bond cleavage in CH3OH* yielding CH2OH* and H* on the (211) facet of Rh after preadsorption of 1.7 C5H4Et per nm², slab area 1.78 × 10⁻¹⁴ cm² per cell | rev-vdW-DF2 (remark: not checked against measurements) | reaction energy E_rxn, non-interacting separate adsorbates: -0.28 eV
otherwise H-covered Si(001)-2×1, with its top layer of Ge, reaction SnH2* → Sn* + H2(g) (elimination from an adsorbed fragment; the group's H leaves with one of its own H atoms) bridging the two atoms of one dimer (Ge and Ge), simulation box cross-sectional area: 2.36 nm2 | rev-vdW-DF2//r2SCAN+rVV10 (remark: not checked against measurements) | E(separated products) − E(initial state): -0.11 eV
SiCl4* → SiCl3* + Cl* on Si-terminated tetragonal WSi2(112) with 4.8 Cl/nm² preadsorbed, slab area 1.24 × 10⁻¹⁴ cm² per cell | rev-vdW-DF2 (remark: not checked against measurements; the surface itself rearranges; the layer rearranges into a higher form than its reference, and a lower one may exist) | reaction energy E_rxn, non-interacting separate adsorbates: -0.11 eV
GaN(10-10), otherwise clean, with a single Si in the closest top site of the same kind not bonded to the site, reaction H* + H* → H2(g) (recombinative desorption) at two bonded surface atoms (Ga-H and N-H), slab model with a 1.32 nm² lateral cell | RPBE//r2SCAN+rVV10 (remark: not checked against measurements) | net reaction energy to the desorbed, separated products: 1.57 eV | pre-desorption reaction energy (to adsorbed products): 1.62 eV | desorption energy of the volatile product: -0.05 eV